Calculated properties

Calculations on Ge6TeSe5(010) [Cm] (5.9 Å film) with PBE0@PBE yield an electron affinity of 3.7 eV.
Calculations on Y5Ir3 [Cc] with HSE06 yield a density of states within about 0.4 eV of the Fermi energy of 0.547 states/eV per atom.
With PBEsol, we obtain for wurtz-stannite AgCd2GaSe4 [Pmn2_1] a volume per atom of 26 Å3/atom.
Calculations on Ni on the Pt site (NiPt) (4-fold site) in Ba2Pt3CuGe4 [C222] (1 in 9) with PBEsol yield a density of states within about 0.4 eV of the Fermi energy of 0.515 states/eV per atom.
Calculations on Sb on the Sn site (SbSn) (site 1 of 4) in Ba2Ga3Sn5 [C222] (1 in 15) with HSE06 yield a density of states within about 0.4 eV of the Fermi energy of 0.349 states/eV per atom.
With HSE06, we obtain for the (010) surface of SrSnS2 [Cm] (8.8 Å film) a calculated band gap of 1.4 eV.
With r2SCAN+SOC, we obtain for Pt3Al2(0001) [P6_3/mmc] (13.0 Å film) a density of states within about 0.2 eV of the Fermi energy of 0.349 states/eV per atom.
With PBEsol, we obtain for Fe substituting for Co (site 4 of 4) in TiTaNb2Co8 [P3m1] (1 in 24) a density of states within about 0.4 eV of the Fermi energy of 1.413 states/eV per atom, a degree of spin polarisation around EF of -6.98 %, a M_tot per cell of 10.18 μ_B and a highest spin moment of any atom of 1.295 μ_B.
Calculations on Sn on the Al site (SnAl) (next to 10 Al and 3 Co) in Co2Al5 [P6_3/mmc] (1 in 20) with HISS yield a density of states within about 0.4 eV of the Fermi energy of 0.169 states/eV per atom.
With HSE06, we obtain for the (100) surface of CeCuOS [P4/nmm] (3.8 Å film) a calculated band gap of 1.9 eV.
With optB88-vdW, we obtain for a neutral vacant Se site (VSe) in YScSe2 [P-3m1] (36-atom cell) a density of states within about 0.4 eV of the Fermi energy of 0.704 states/eV per atom.
Calculations on the (100) surface of Ca2CuFeO3S [P4/nmm] (3.7 Å film) with HISS yield a highest spin moment of any atom of 3.933 μ_B.